{"formula": "cubic Y2O3", "sg": "Ia-3", "case": "F on O's site next to a vacancy of O, charge 0, spin 1/2, about C1 symmetry", "xc": "DD-PBE0 on HSE06 geometries", "net spin on all the F atoms [electrons]": 0.05, "net spin on all the O atoms [electrons]": 0.31, "net spin on all the Y atoms [electrons]": 0.64}